Compound, Case, Functional, Remark, Quadrupole coupling C_Q of ²H [MHz], Field-gradient asymmetry η
amorphous InGaZnO4 of low density (4.75 g/cm³), "H atom (of a hydroxyl; nearest O at 0.968 and 2.80 Å; its O has Zn at 2.00 Å (which has 3 O), Zn at 2.04 Å (5 O)) at interstitial H (charge -1; as a hydroxyl; nearest metals Zn at 2.5 Å, Zn at 2.5 Å, Zn at 3.2 Å, Ga at 3.6 Å and In at 3.6 Å)", LAK on r2SCAN geometries, "such values missed their lab check, which had only other elements; a learned potential made the glass; metals trap two of the electrons, and in HSE06 such forms are almost never as stable as charge +1", 0.302, 0.03